According to PBEsol, In(Ni)–V(Ni) in Ni (in the lowest-energy configuration along its migration path) has a local magnetic moment on the solute atom of -0.1 Bohr magnetons and a difference in total spin moment between the defective and perfect supercells, M(defect) − M(perfect) of -2.8 Bohr magnetons.